crystal	case	method	remark	out-of-plane IR intensity per cell [km/mol]
α-cristobalite SiO2(101) with 4.9 single silanols per nm²	band of the O-H stretch of weakly hydrogen-bonded OH bonded to Si and Zn (one mode per cell) at the reacting site before the step Zn-O-H* + HfCl4 → Zn-O-HfCl3* + HCl (earlier: ZnMe2 binds at O-H and loses Me as CH4, then H2O replaces the grafted group's Me with OH, releasing CH4), 1.6 nm² cell	PBEsol	not checked against measurements	0.0
β-Si3N4(0001) with 6.0 NH2 and 6.0 NH per nm²	band of the antisymmetric N-H stretch of hydrogen-bonded NH2 bonded to Si (one mode per cell) at the reacting site before the step N-MoF5* + NH3 → N-MoF4(NH2)* + HF (earlier: MoF6 binds at N-H and loses F as HF; one surface proton had also moved), 1.5 nm² cell	r2SCAN+rVV10	not checked against measurements	10
Si(100)-(2×1), with one H on each dimer atom	band of the antisymmetric C-H stretch of CH3 bonded to C (4 modes per cell) at the reacting site after the step Si-H* + Hf(MeCp)2Me(OMe) → Si-Hf(MeCp)2(OMe)* + CH4, 1.2 nm² cell	rev-vdW-DF2	not checked against measurements; the product may have lower forms	6.7
OH-terminated amorphous InGaZnO₄ (6.9 OH nm⁻²)	band of the bend of OH bonded to Ga and In (the lower in wavenumber of 2 such; one mode per cell) at the reacting site before the step O-GaMe2* + H2O → O-GaMe(OH)* + CH4 (earlier: GaMe3 binds at O-H and loses Me as CH4), simulation cell of 1.2 nm²	r2SCAN+rVV10	not checked against measurements; one small patch, and a learned potential made the glass	1.0